Simulation summary

Task: estimate the r2SCAN meta-GGA result for O64 Sb1 Zr31 (space group #119).
Answer: formation energy -3.63 eV/atom

Task: estimate the r2SCAN meta-GGA result for Ir1 N1 W2 (space group #187).
Answer: bulk modulus B 381 GPa